{"formula": "H₃PO₄-assisted hydrolysis of the Ge–Ge bond in the germanium cluster model GeH(GeH₃)₂-GeH₃ in aqueous solution", "case": "with 3 extra water molecules treated explicitly, 1 mol L⁻¹ etchant, direct pathway involving no adduct", "xc": "r2SCAN-D4/SMD//B3LYP-D4", "remark": "this method missed its lab check", "Gibbs energy of the reactant complex relative to the separated reactants (25 °C) [kJ/mol]": 23.2, "Gibbs energy of the intermediate relative to the separated reactants (with the bond broken and a new group on the center, 25 °C) [kJ/mol]": 160.9, "Gibbs energy of the product complex relative to the separated reactants (25 °C) [kJ/mol]": 48.8}
{"formula": "LiF(100)", "case": "reaction Li* + F* + DME(g) → Li vacancy + LiF(DME)(g) (DME = 1,2-dimethoxyethane) at a top Li atom (originally bonded to 5 F), 1.18 nm² cell", "xc": "RPBE//r2SCAN+rVV10", "remark": "not checked against measurements", "overall reaction energy per atom removed [eV]": 2.40}